Formula	Symmetry	System	Method	Remark	Surface energy per unit area [J m⁻²]
CaPtAl4	Cmcm	(110) surface, 4.0 Å film	MS0	doubtful: it includes the strain energy of another functional's geometry	1.3
NbCoGe	Pnma	(010) surface, 5.6 Å film	HSE06 hybrid DFT	doubtful: it includes the strain energy of another functional's geometry	2.9
MoCuAl4	P4/mmm	(101) surface, 10.1 Å film	r2SCAN meta-GGA	-	1.4
In₂Al₃P₄Sb(010) surface	Cm	6.1 Å thin film	DFT (PBEsol)	-	0.8
PbSnSTe	Cm	(010) surface, 8.6 Å film	DFT (PBEsol)	-	0.3
Pd₃PtGe₂(001) surface	C2/c	5.7 Å thin film	DFT (PBEsol)	doubtful: this method may have relaxed the cell to another structure than the given one	1.4
PtCuAl(112̄0) surface	P3̄m1	6.4 Å thin film	r²SCAN+SOC	doubtful: it includes the strain energy of another functional's geometry	1.5
Sc₆RuCo(100) surface	I4/mmm	8.9 Å thin film	MACE-MPA-0 (machine-learned potential)	-	1.1
Y₃AgZn₂(101) surface	P4/mmm	10.1 Å thin film	vdW-DF2	doubtful: it includes the strain energy of another functional's geometry	1.1
ScAgZn2	Fm-3m	(110) surface, 13.5 Å film	DFT (PBEsol)	-	1.4
FeCo2Pt5Ni2	P2/m	(110) surface, 6.9 Å film	r2SCAN meta-GGA	-	2.2
K2NiF4	I4/mmm	(001) surface, 6.5 Å film	HSE06 hybrid DFT	not the ground state	0.2
Cd2Hg2ZnS5	Cm	(010) surface, 4.1 Å film	r2SCAN meta-GGA	-	0.3
CuP₂(001) surface	P2₁/c	6.9 Å thin film	DFT (PBEsol)	-	1.4
Sc3Rh4Zn	R-3m	(10-10) surface, 5.1 Å film	DFT (PBEsol)	-	2.0
RhCo₂(100) surface	P4/nmm	6.5 Å thin film	AM05	doubtful: it includes the strain energy of another functional's geometry	2.9
Ba₂Ir₃O₈(110) surface	C2/m	11.1 Å thin film	r²SCAN+D3(BJ)-ATM	doubtful: it includes the strain energy of another functional's geometry	0.9
V₃Mo₂Rh(110) surface	P4/mmm	8.6 Å thin film	DFT (PBEsol)	-	2.8
TlCoBiCl₆(112̄0) surface	P312	6.7 Å thin film	r2SCAN meta-GGA	-	0.1
MgCdZn₂O₄(100) surface	I4̄m2	4.4 Å thin film	r2SCAN meta-GGA	-	0.7
Na₂CN₂(100) surface	C2/m	11.8 Å thin film	PET-MAD-S 1.6 (machine-learned potential)	-	0.7
Hf5Rh4Cu	P4/mmm	(110) surface, 9.2 Å film	optB88-vdW	doubtful: it includes the strain energy of another functional's geometry	1.8
TaMo₆(100) surface	I4/mmm	4.7 Å thin film	r²SCAN+SOC	doubtful: it includes the strain energy of another functional's geometry	3.6
Ca₄AgCuN₂(110) surface	Amm2	5.7 Å thin film	HISS	doubtful: it includes the strain energy of another functional's geometry	1.0
Mo2GaC MAX phase	P63/mmc	(10-10) surface, 13.1 Å film	HSE06 hybrid DFT	doubtful: it includes the strain energy of another functional's geometry	2.8
rock-salt NpTe(110) surface	-	6.5 Å thin film	DFT (PBEsol)	-	1.1
Ti5Ni7	P-3m1	(10-10) surface, 4.1 Å film	HSE06 hybrid DFT	doubtful: it includes the strain energy of another functional's geometry	2.2
RhAsS	Pmn21	(100) surface, 9.1 Å film	HSE06 hybrid DFT	doubtful: it includes the strain energy of another functional's geometry	1.6
CdZn₂Se₃(112̄0) surface	P3m1	4.1 Å thin film	r2SCAN meta-GGA	-	0.3
Sc₃Ru₂Cu(110) surface	P4/mmm	6.8 Å thin film	r²SCAN-L	doubtful: it includes the strain energy of another functional's geometry	1.8
Si₂CGe(010) surface	C2/m	3.5 Å thin film	DFT-LDA	doubtful: it includes the strain energy of another functional's geometry	0.8
Au3Ag4	Immm	(010) surface, 8.2 Å film	EAM (force field)	-	1.0